Computed values

- 20 µm of 3C-SiC, doped to 4e15 cm⁻³: PBEsol energy relative to the phase-separated binaries 0.0 meV per atom
- CFBr3: VASP (vdW-DF2) molar lattice energy 58.8 kJ/mol, Vm 83.5 cm³/mol
- Ge, doped with 10^19.63 cm⁻³ Ga, grown at 900 °C: HSE (25% exact exchange in Si, 33% in Ge) acceptor level EA 0.00983 eV
- tetragonal AlCu₂Ni₂ in I4/mmm: PBEsol atomic volume 11.3 Å^3/atom
- LiPtBi in P4/nmm, (001) surface: r2SCAN+rVV10 WF 3.75 eV
- monoclinic RbSiHSe in C2/m: r2SCAN+rVV10 formation energy from the elements -0.70 eV atom⁻¹
- tetragonal Cu₂MgLa₂ in P4/mbm: r2SCAN calculated density 5.78 g/cc, E_compound − E_competing phases -7 meV per atom, energy of cohesion 3.65 eV atom⁻¹, density of states at the Fermi energy 0.92 per eV per atom
- ThO in Fm-3m: PBE magnetization M 0.00 μB/atom